First-principles data

rhombohedral divanadium trioxide, ε_biax = +0.5% in the (11-20) plane
functional: r2SCAN
589 nm reflectivity: 12.56 %
n(589 nm): 1.781
k at 589 nm: 0.643
n(193 nm): 2.682
k at 193 nm: 1.118

Mn3B (No. 62), same cell size and shape as Mn3C
functional: r2SCAN
589 nm reflectivity: 65.08 %
n(589 nm): 4.067
k at 589 nm: 4.573
n(193 nm): 1.186
k at 193 nm: 2.386

Pt2Si3 (P63/mmc), -0.5% uniaxial strain along [11-20]
functional: r2SCAN
589 nm reflectivity: 42.94 %
n(589 nm): 2.687
k at 589 nm: 2.290
n(193 nm): 2.003
k at 193 nm: 1.871

CsAgCdSe2 (No. 119), same cell size and shape as CsAgCdTe2
functional: RS-DDH
589 nm reflectivity: 18.10 %
n(589 nm): 2.459
k at 589 nm: 0.209
n(193 nm): 2.262
k at 193 nm: 1.429

HfRhIn5 (No. 123)
functional: MS1
589 nm reflectivity: 53.98 %
n(589 nm): 3.256
k at 589 nm: 3.192
n(193 nm): 0.982
k at 193 nm: 2.472

In3Ga5As7Sb (Pm)
functional: LAK
589 nm reflectivity: 35.36 %
n(589 nm): 3.858
n(193 nm): 1.318
k at 193 nm: 2.519

AgCu3 (No. 129)
functional: TM
589 nm reflectivity: 71.34 %
n(589 nm): 1.174
k at 589 nm: 3.415
n(193 nm): 1.048
k at 193 nm: 1.516

Hf2TiSe3Te3 (No. 156)
functional: LDA
remark: doubtful
589 nm reflectivity: 43.18 %
k at 589 nm: 2.238

La2PdAs2 (No. 194)
functional: r2SCAN-L
589 nm reflectivity: 37.83 %
n(589 nm): 3.357
k at 589 nm: 1.617
n(193 nm): 1.633
k at 193 nm: 2.145

BaMoV2O8 (No. 164)
functional: TASK
589 nm reflectivity: 19.16 %
n(589 nm): 1.736
k at 589 nm: 1.051
n(193 nm): 1.703
k at 193 nm: 1.032

NbCu8 (No. 139), same cell size and shape as NbRh8
functional: PBEsol
589 nm reflectivity: 53.48 %
n(589 nm): 3.948
k at 589 nm: 3.076
n(193 nm): 0.988
k at 193 nm: 2.006

SnC6Si (Amm2), +2% uniaxial strain along [010]
functional: mBEEF
remark: doubtful: the k-mesh, or the interpolation on it, may be too coarse
589 nm reflectivity: 15.71 %
n(589 nm): 1.398
k at 589 nm: 0.940

simple hexagonal elemental silicon, initial space group Cmcm
functional: r2SCAN
remark: doubtful: differences from other cells or methods may come from unequal k-meshes, smearings or other settings
589 nm reflectivity: 60.27 %
n(589 nm): 3.143
k at 589 nm: 3.805
lab value: Si (Fd-3m): refractive index = 3.44 (infrared)

AgAuSn (No. 216)
functional: r2SCAN
589 nm reflectivity: 75.24 %
n(589 nm): 0.931
k at 589 nm: 3.364
k at 193 nm: 1.561

A7 elemental phosphorus
functional: LDA
589 nm reflectivity: 62.64 %
n(589 nm): 4.576
k at 589 nm: 4.231
n(193 nm): 0.992
k at 193 nm: 3.134
lab value: P (cubic): refractive index = 2.12 (at 589 nm)

2H graphite (carbon), uniaxially strained by +1.5% along [1-100]
functional: mTASK
589 nm reflectivity: 25.64 %
n(589 nm): 2.354
k at 589 nm: 1.188
n(193 nm): 0.791
k at 193 nm: 0.982
lab value: unstrained C (graphite, P63/mmc): refractive index = 2.5 (at 589 nm)

Ta2TiWCo8 (P-4m2), at 4 GPa
functional: r2SCAN
589 nm reflectivity: 59.66 %
n(589 nm): 3.250
k at 589 nm: 3.764
n(193 nm): 1.282
k at 193 nm: 2.367

AgAuSn8 (No. 21)
functional: r2SCAN
589 nm reflectivity: 76.88 %
n(589 nm): 2.704
k at 589 nm: 5.750
n(193 nm): 0.537
k at 193 nm: 2.017

Ga6TeSe2S3 (P3m1)
functional: rev-vdW-DF2
589 nm reflectivity: 30.15 %
n(589 nm): 3.427
k at 589 nm: 0.165
n(193 nm): 1.623
k at 193 nm: 2.305

Hf3NbC2Si2 (P3m1)
functional: r2SCAN
589 nm reflectivity: 47.76 %
n(589 nm): 3.376
n(193 nm): 2.079
k at 193 nm: 2.012

CaYSe2 (No. 166)
functional: LAK
589 nm reflectivity: 8.655 %
n(589 nm): 1.093
k at 589 nm: 0.637
n(193 nm): 2.519
k at 193 nm: 1.639

Ni5ZnAl2 (No. 65)
functional: PBEsol
589 nm reflectivity: 63.19 %
n(589 nm): 2.174
k at 589 nm: 3.681
n(193 nm): 1.679
k at 193 nm: 2.144

MnLa2C2 (No. 139)
functional: PBEsol
589 nm reflectivity: 42.18 %
n(589 nm): 3.046
k at 589 nm: 2.168
n(193 nm): 1.850
k at 193 nm: 1.544

cubic lanthanum cobaltate (No. 221)
functional: r2SCAN
589 nm reflectivity: 30.21 %
n(589 nm): 1.537
k at 589 nm: 1.540
n(193 nm): 2.269
k at 193 nm: 1.098

Zr2MnNi2 (No. 71)
functional: r2SCAN
589 nm reflectivity: 57.41 %
n(589 nm): 3.234
k at 589 nm: 3.528
n(193 nm): 1.155
k at 193 nm: 2.067

Lu2IrCo (P4/mmm), at 2.5 GPa
functional: r2SCAN
589 nm reflectivity: 48.23 %
n(589 nm): 2.913
k at 589 nm: 2.683
n(193 nm): 1.703
k at 193 nm: 2.237

Ta2SnS2Se4 (No. 156)
functional: r2SCAN+D3(BJ)
589 nm reflectivity: 25.93 %
n(589 nm): 3.040
k at 589 nm: 0.308
n(193 nm): 2.097
k at 193 nm: 2.179

Hf4InC3 (No. 194)
functional: r2SCAN
589 nm reflectivity: 49.66 %
n(589 nm): 3.258
n(193 nm): 1.866
k at 193 nm: 1.809

Au2CuIn (P4/mmm), on the lattice of Ni2CuIn
functional: r2SCAN
589 nm reflectivity: 84.47 %
n(589 nm): 0.571
k at 589 nm: 3.500
n(193 nm): 1.558
k at 193 nm: 1.461

ordered NbMo0.5W0.5Se4 (No. 6), ε_biax = +1% in the (001) plane
functional: r2SCAN+D3(BJ)
589 nm reflectivity: 35.53 %
n(589 nm): 3.813
k at 589 nm: 0.700
n(193 nm): 1.764
k at 193 nm: 2.253

Sc3SnN2 (No. 194), under an applied pressure of 6 GPa
functional: PBEsol
589 nm reflectivity: 53.28 %
n(589 nm): 2.789
n(193 nm): 1.692
k at 193 nm: 1.882

CaZn2As2 (P4/nmm), on the lattice of CaCu2As2
functional: r2SCAN
589 nm reflectivity: 55.51 %
n(589 nm): 1.865
n(193 nm): 1.134
k at 193 nm: 2.272